Computed values

Task: estimate the PW91 result for MoKCsF6 in F-43m (remark: doubtful: it includes the strain energy of another functional's geometry).
Answer: formation energy -2.66 eV per atom

Task: estimate the revPBE result for Hf2BiLiO6 in P4/mmm (remark: doubtful: it includes the strain energy of another functional's geometry).
Answer: formation energy -2.51 eV per atom

Q: What does PBEsol give for Nb3TiSi2C6 in P3m1 (remark: doubtful: it includes the strain energy of another functional's geometry)?
A: The formation energy is 0.01 eV per atom.

Task: estimate the r²SCAN+rVV10 result for a sheet of PbI2 (remark: doubtful: it includes the strain energy of another functional's geometry).
Answer: formation energy -0.94 eV per atom

Q: What does PBEsol give for Mn3NiN in P-4m2 (remark: doubtful: it includes the strain energy of another functional's geometry)?
A: The formation energy is -0.25 eV per atom.

Q: What does PET-OMat-S (machine-learned potential) give for SnGe15 in P3m1?
A: The formation energy is 0.02 eV per atom.

Q: What does r2SCAN give for SnCu2Ag in P3m1 (remark: doubtful: it includes the strain energy of another functional's geometry)?
A: The formation energy is 0.13 eV per atom.

Q: What does PBEsol give for HfTa5C3Si3 in Cm?
A: The formation energy is -0.49 eV per atom.

Q: What does PBE give for Bi3VLa in Pbcm?
A: The formation energy is -0.35 eV per atom.

Task: estimate the PBEsol result for Ru3PdSiGe3 in Pm.
Answer: formation energy -0.41 eV per atom

Q: What does PBE give for HgCu2SiTe4 in I-4?
A: The formation energy is -0.10 eV per atom.

Q: What does MACE-MPA-0 (machine-learned potential) give for B3N2P in P6_3/mmc (remark: doubtful: it includes the strain energy of another functional's geometry)?
A: The formation energy is -0.13 eV per atom.

Q: What does MACE-MPA-0 (machine-learned potential) give for CaC6 in Pm-3m?
A: The formation energy is 1.33 eV per atom.

Q: What does LDA give for BiAuBr4 in Cmmm (remark: doubtful: it includes the strain energy of another functional's geometry)?
A: The formation energy is -0.69 eV per atom.

Task: estimate the PET-MAD-S 1.6 (machine-learned potential) result for CSi3 in P3m1.
Answer: formation energy 0.28 eV per atom

Task: estimate the vdW-DF-cx result for HfZrBa2O6 in P4/mmm (initial symmetry P4mm) (remark: doubtful: it includes the strain energy of another functional's geometry).
Answer: formation energy -3.73 eV per atom